PET-OMat-S+D3(BJ) (machine-learned potential) run on Al2Be2Si2P5N (space group #1) finished: Hill-averaged shear modulus G_H = 62.56 GPa, isotropic Young's modulus in the Voigt–Reuss–Hill (VRH) scheme = 156.1 GPa, frequency of the highest optical mode at Γ in the computed cell = 705.5 cm-1, alloy formation enthalpy from the Cc parent compounds BeAlSiN3 and BeAlSiP3 = 130.5 meV atom⁻¹, VRH Poisson's ratio = 0.248, aggregate compressional wave velocity V_P = 8.419 km s⁻¹
PET-OMAD-S (machine-learned potential) run on AgAuMg2 (space group #123) finished: Hill-averaged shear modulus G_H = 30.32 GPa, isotropic Young's modulus in the Voigt–Reuss–Hill (VRH) scheme = 80.35 GPa, elastic stiffness coefficient c11 = 132.4 GPa, elastic stiffness coefficient c12 = 28.86 GPa, elastic stiffness coefficient c13 = 68.88 GPa, elastic stiffness coefficient c33 = 91.74 GPa
PET-OMat-S (machine-learned potential) run on Hg6S3Se2Te (space group R3m) finished: Hill-averaged shear modulus G_H = 14.67 GPa, isotropic Young's modulus in the Voigt–Reuss–Hill (VRH) scheme = 39.40 GPa, elastic stiffness coefficient c11 = 61.84 GPa, elastic stiffness coefficient c12 = 33.66 GPa, elastic stiffness coefficient c13 = 28.02 GPa, elastic stiffness coefficient c33 = 73.88 GPa
MACE-MPA-0+D3(BJ) (machine-learned potential) run on Ge2Bi2Te3Se3 (space group #8) finished: Hill-averaged shear modulus G_H = 12.92 GPa, isotropic Young's modulus in the Voigt–Reuss–Hill (VRH) scheme = 33.24 GPa, frequency of the highest optical mode at Γ in the computed cell = 274.9 cm-1, alloy formation enthalpy from the P-31m parent compounds GeBiTe3 and GeBiSe3 = 11.35 meV atom⁻¹, VRH Poisson's ratio = 0.286
PET-OMAD-S (machine-learned potential) run on IrCa2H5 (space group #107) finished: Hill-averaged shear modulus G_H = 40.61 GPa, isotropic Young's modulus in the Voigt–Reuss–Hill (VRH) scheme = 96.55 GPa, elastic stiffness coefficient c11 = 102.6 GPa, elastic stiffness coefficient c12 = 34.83 GPa, elastic stiffness coefficient c13 = 18.62 GPa, elastic stiffness coefficient c33 = 116.3 GPa
PET-OMAD-S (machine-learned potential) run on RuZr2 (space group #139) finished: Hill-averaged shear modulus G_H = 62.29 GPa, isotropic Young's modulus in the Voigt–Reuss–Hill (VRH) scheme = 161.3 GPa, elastic stiffness coefficient c11 = 253.2 GPa, elastic stiffness coefficient c12 = 81.91 GPa, elastic stiffness coefficient c13 = 81.28 GPa, elastic stiffness coefficient c33 = 193.8 GPa
revPBE0 run on Ba2SrV2O8 (space group R-3m) finished: Hill-averaged shear modulus G_H = 28.88 GPa, isotropic Young's modulus in the Voigt–Reuss–Hill (VRH) scheme = 76.27 GPa, elastic stiffness coefficient c11 = 101.2 GPa, elastic stiffness coefficient c12 = 48.49 GPa, elastic stiffness coefficient c13 = 49.63 GPa, elastic stiffness coefficient c33 = 148.4 GPa
PET-OMAD-S (machine-learned potential) run on Na8SeO3 (space group #221) finished: Hill-averaged shear modulus G_H = 21.43 GPa, isotropic Young's modulus in the Voigt–Reuss–Hill (VRH) scheme = 54.00 GPa, frequency of the highest optical mode at Γ in the computed cell = 325.6 cm-1, VRH Poisson's ratio = 0.260, aggregate compressional wave velocity V_P = 5.114 km s⁻¹, aggregate shear-wave velocity V_S = 2.913 km s⁻¹
SevenNet-l3i5 (machine-learned potential) run on Cu8NiCo (space group #10) finished: Hill-averaged shear modulus G_H = 50.36 GPa, isotropic Young's modulus in the Voigt–Reuss–Hill (VRH) scheme = 138.1 GPa, VRH Poisson's ratio = 0.371, aggregate compressional wave velocity V_P = 5.228 km s⁻¹, aggregate shear-wave velocity V_S = 2.370 km s⁻¹, elastic Debye temperature θ_D = 351.5 K
MACE-MPA-0 (machine-learned potential) run on Mo4Zr3HfN4 (space group #107) finished: Hill-averaged shear modulus G_H = 120.6 GPa, isotropic Young's modulus in the Voigt–Reuss–Hill (VRH) scheme = 315.6 GPa, elastic stiffness coefficient c11 = 485.6 GPa, elastic stiffness coefficient c12 = 165.5 GPa, elastic stiffness coefficient c13 = 177.0 GPa, elastic stiffness coefficient c33 = 457.2 GPa
PET-MAD-S 1.6+D3(BJ) (machine-learned potential) run on SiAsS (space group P-1) finished: Hill-averaged shear modulus G_H = 10.80 GPa, isotropic Young's modulus in the Voigt–Reuss–Hill (VRH) scheme = 27.91 GPa, VRH Poisson's ratio = 0.292
MACE-MPA-0 (machine-learned potential) run on Cu2Ir (space group #189) finished: Hill-averaged shear modulus G_H = 25.75 GPa, isotropic Young's modulus in the Voigt–Reuss–Hill (VRH) scheme = 73.75 GPa, elastic stiffness coefficient c11 = 226.7 GPa, elastic stiffness coefficient c12 = 172.0 GPa, elastic stiffness coefficient c13 = 126.5 GPa, elastic stiffness coefficient c33 = 332.8 GPa
PET-MAD-S 1.6 (machine-learned potential) run on In2Cu2ZrY (space group #187) finished: Hill-averaged shear modulus G_H = 44.87 GPa, isotropic Young's modulus in the Voigt–Reuss–Hill (VRH) scheme = 114.9 GPa, elastic stiffness coefficient c11 = 151.2 GPa, elastic stiffness coefficient c12 = 75.43 GPa, elastic stiffness coefficient c13 = 55.54 GPa, elastic stiffness coefficient c33 = 119.8 GPa
HSE06 hybrid DFT run on Ir2CoGa (space group P4/mmm) (remark: not the ground state; doubtful) finished: Hill-averaged shear modulus G_H = 79.98 GPa, isotropic Young's modulus in the Voigt–Reuss–Hill (VRH) scheme = 217.0 GPa, elastic stiffness coefficient c11 = 336.0 GPa, elastic stiffness coefficient c12 = 230.1 GPa, elastic stiffness coefficient c13 = 191.4 GPa, elastic stiffness coefficient c33 = 369.9 GPa
MACE-MPA-0 (machine-learned potential) run on Ga2Al3CoSc3 (space group #189) finished: Hill-averaged shear modulus G_H = 62.53 GPa, isotropic Young's modulus in the Voigt–Reuss–Hill (VRH) scheme = 154.0 GPa, elastic stiffness coefficient c11 = 163.6 GPa, elastic stiffness coefficient c12 = 46.74 GPa, elastic stiffness coefficient c13 = 70.54 GPa, elastic stiffness coefficient c33 = 157.5 GPa
SevenNet-0 (machine-learned potential) run on Al3Ga2CuMg3 (space group #189) finished: Hill-averaged shear modulus G_H = 13.67 GPa, isotropic Young's modulus in the Voigt–Reuss–Hill (VRH) scheme = 38.23 GPa, elastic stiffness coefficient c11 = 85.06 GPa, elastic stiffness coefficient c12 = 54.06 GPa, elastic stiffness coefficient c13 = 53.36 GPa, elastic stiffness coefficient c33 = 75.14 GPa